DFT results

GGA-PBEsol predicts that monoclinic Ti2Cr6CN3 [C2] has an E_f of -0.60 eV/atom. r²SCAN predicts that orthorhombic Pt3PdSi4 [Pmc21] (remark: doubtful: it includes the strain energy of another functional's geometry) has an E_f of -0.65 eV/atom. PET-OMat-S (machine-learned potential) gives monoclinic AlSc2N3 [C2/m] an E_f of -1.63 eV/atom. PET-MAD-S 1.6+D3(BJ) (machine-learned potential) predicts that cubic Li3NbS4 [P-43m] has an E_f of -1.33 eV/atom. GGA-PBE predicts that monoclinic ZnIn2TeSe3 [Cm] (remark: doubtful: it includes the strain energy of another functional's geometry) has an E_f of -0.54 eV/atom. PET-OMat-S (machine-learned potential) gives Sn3Si5Ge4 [P31m] an E_f of 0.12 eV/atom. PET-OMAD-S (machine-learned potential) gives rhombohedral Ti2Te2P [R-3m] (remark: doubtful: it includes the strain energy of another functional's geometry) an E_f of -0.96 eV/atom. DFT-LDA gives rhombohedral MgPbSeTe [R3m] (remark: doubtful: it includes the strain energy of another functional's geometry) an E_f of -0.70 eV/atom.